| Crystal | Space group | Theory | Remark | ΔE_mix vs. Pmc21 SnSSe and Pmc21 SnSTe [meV per atom] |
|---|---|---|---|---|
| Sn4S4Te3Se | Pm | DFT-LDA | doubtful: it includes the strain energy of another functional's geometry | 7.652 |
| orthorhombic Sn2S2TeSe | Pmc21 | HSE06+D3(BJ) | doubtful: it includes the strain energy of another functional's geometry | 13.73 |